formula; symmetry; functional; result
Ga3BNSb3; Cm; r2SCAN; cell volume per atom 22 A^3/atom
Ag2HgCl3I; P1; PBEsol; θD from the mean sound velocity 92.66 K
Sr2Ag2SeTeF2; P4mm; r2SCAN; hole eff. mass (directional harmonic avg.) 0.555 m0
CuLi2; P4/mmm; HSE06; computed energy band gap 0.0 eV